Ge, S_{Ge} defect, q = +2
functional: DFT-r2SCAN
diagonal element of the isotropic on-site force-constant matrix of S: 5.0 eV/Å²